DFT results

1. cubic gold (Au) [Fm$\bar{3}$m, #225], Be substituting for Au at an intrinsic stacking fault (ISF) on (111): r²SCAN (VASP) (remark: this method missed its lab check; a lower structure may be missing) change in the fault energy per 1% of sites (estimated for a dilute random solution) -1.2 mJ/m²